First-principles data

Crystal; System; Functional; Solute-to-nearest-Cu distance for the Te solute [Å]; net Bader charge of the Te solute [e]; Voronoi polyhedral volume of the Te solute atom [Å3]
Te at the Σ9 (221)[1-10] symmetric tilt grain boundary in fcc Cu; most stable site, one solute atom per 0.77 nm²; r2SCAN; 2.51; -0.18; 13.9